compound, symmetry, functional, volume [Å3/atom]
SiSe, F-43m, rev-vdW-DF2, 29